Computed values

Compound  Symmetry  Case  Method  Remark  Largest spin moment on one atom [μB]
CrCdO6I  P312  -  AM05  not the ground state  2.265
Mg2NiBr6  C2/m  -  HSE03  -  1.643
MoInO4  P2_1/c  (001) facet, 7.3 Å thick film  GGA-PBEsol  doubtful  0.000
MnSe  P63mc  (10-10) surface, 7.2 Å film  r²SCAN  not the ground state  4.493
Ba2CuSi2O7  P-42_1m  -  LDA  -  0.103
InCoF6  R-3  -  r2SCAN-L  -  3.127
In6P4AsSb  P3m1  neutral Sb-on-In antisite (site 5 of 6), 36-atom cell  LDA  -  0.000
Ge3Si5  I-42m  neutral silicon vacancy (next to 3 Ge and 1 Si), 64 atoms/cell  HSE  -  0.213